DFT results

formula; symmetry; case; measured; theory; result
Na₂SrO₂(11-20); No. 164; 5.6 Å thin film; -; HISS+SOC; electron affinity 1.4 eV
Ga₃AlPSb₃; No. 25; point defect Sb_{Al} (q = 0), 32-atom host supercell, chemical potentials taken from the elemental phases; -; PET-OMat-S+D3(BJ) (machine-learned potential); defect formation energy 1.5 eV
LaRhGa; P63/mmc; (11-20) surface, 4.4 Å film; -; r2SCAN meta-GGA; work function 3.0 eV
Pt₉InSn₂; No. 123; point defect V_{Pt} (q = 0) (site 3 of 4), periodic cell with 24 atoms; -; SCAN+rVV10; density of states within about 0.4 eV of the Fermi level 0.443 states/eV per atom
Hf₄Zr₂VSb₂; No. 38; -; -; r2SCAN meta-GGA; energy of formation -0.4 eV per atom
Ni₃Au₂CuSn₆(11-20); No. 162; 10.6 Å thin film; -; HSE06 hybrid DFT; computed band gap 0.0 eV
Ni2Si; P-62m; (10-10) surface, 16.6 Å film; bulk Ni2Si (Pnma): band gap 0 eV (metallic, no gap); r2SCAN meta-GGA; computed band gap 0.0 eV
Ti₃CuZn₂; No. 123; -; -; HSE06 hybrid DFT; computed band gap 0.0 eV
Sr2Ni4AlGe3; P-4m2; neutral Ge vacancy (4-fold site), 30-atom cell; -; mBEEF; density of states within about 0.4 eV of the Fermi level 0.642 states/eV per atom
4H-niobium(IV) selenide; -; point defect Br_{Se} (site 1 of 4), site fraction 1/24; -; DFT-LDA; density of states within about 0.4 eV of the Fermi level 0.732 states/eV per atom
rubidium calcium trichloride(1 0 0); No. 127; 11.0 Å thin film; -; LAK; computed band gap 5.4 eV
La2Pd2SiAs; P-6m2; (11-20) surface, 6.4 Å film; -; GGA-PBEsol; surface energy 1.4 J/m²
ordered Ba₀.₅Sr₀.₅Zn; No. 160; -; -; SOGGA; density of states within about 0.4 eV of the Fermi level 0.985 states/eV per atom
CaIn2TiO6; R3; neutral Ti vacancy, 40-atom cell; -; N12; "computed widest gap near the Fermi level 2.268 eV; computed gap between filled and empty levels 0.041 eV"
TaNb₂VN₄; No. 187; point defect Vac_{V} (q = 0), 32-atom host supercell, chemical potentials taken from the elemental phases; -; SevenNet-0 (machine-learned potential); defect formation energy 2.5 eV
Sc₂Ni₆Ge; No. 12; -; -; r2SCAN meta-GGA; density of states within about 0.4 eV of the Fermi level 0.673 states/eV per atom